rhombohedral NaCrSe$_2$ (sodium chromium selenide) (R$\bar{3}$m, rhombohedral), (11$\bar{2}$0) slab, 7.4 Å film by r²SCAN+rVV10 -> largest single-site spin moment (m$_{max}$) 3.021 μ_B
Cs4F2ICl (P4/m), Te substituting for Cl, 1 in 4 by PBEsol (remark: doubtful) -> largest single-site spin moment (m$_{max}$) 0.676 μ_B
orthorhombic MnVO$_4$ (manganese vanadium oxide) (Pmn2$_1$, orthorhombic), (100) slab, 8.6 Å film by WC -> largest single-site spin moment (m$_{max}$) 3.805 μ_B
triclinic Al$_{13}$In$_2$GeP$_{12}$As$_4$ (P1, triclinic) by r2SCAN (remark: doubtful) -> largest single-site spin moment (m$_{max}$) 0.018 μ_B
L12 CuNi$_3$ by PBEsol -> largest single-site spin moment (m$_{max}$) 0.514 μ_B
CdFeBr4 (C2/m) by r²SCAN+rVV10 -> largest single-site spin moment (m$_{max}$) 3.598 μ_B
orthorhombic vanadium oxymonochloride (Pmmn, orthorhombic), sheet, 2 layers by r2SCAN -> largest single-site spin moment (m$_{max}$) 1.874 μ_B
cubic manganese disulphide (001) surface (Pa$\bar{3}$, cubic), 5.4 Å film by PBEsol -> largest single-site spin moment (m$_{max}$) 2.650 μ_B